| compound | space group | system | theory | result |
|---|---|---|---|---|
| Zn17Rb12GeS24 | C2, monoclinic | lithium on the zinc site | derived from HSE06, and from the study of a defect (r²SCAN, against HSE06's band edges, with one trapped carrier's self-interaction removed) | distance of the dopant's acceptor level from the nearer band edge 1.11 eV |
| HP1-silicon disulfide | P21/c, monoclinic | - | DFT-r2SCAN | hole mass in the heaviest direction 8.54 mₑ; holes' distance to the next band at their edge 0.08 eV; holes' least distance to the next band, among the states near their edge 0.00 eV; distance from the holes' edge to the other spin's 0.00 eV |
| Zr18O4N17 | C2/m, monoclinic | - | DFT-r2SCAN | shear modulus 112 GPa; Young's modulus 279 GPa |
| Al6CuNiCo2 | P3m1, trigonal | - | DFT-r2SCAN | formation energy -0.4 eV/atom |
| CaMnPt6Al2 | I4/mmm | (001) surface | DFT-r2SCAN | surface energy 1.3 J/m2 |
| AlSb | P63mc | interstitial H | r²SCAN, against HSE06's band edges | defect's donor level, below the conduction-band bottom 1.13 eV; defect's deepest level, from the nearer band edge 0.59 eV; defect's acceptor level, above the valence-band top 0.59 eV; formation energy of interstitial H⁺ at the valence-band top 1.39 eV |
| tantalum hemicarbide | Pbcn, orthorhombic | - | DFT-r2SCAN | magnetic moment 0.0 μB/atom |
| CuPd2Lu5(001) surface | I4/mcm, tetragonal | - | DFT-r2SCAN | work function 3.6 eV |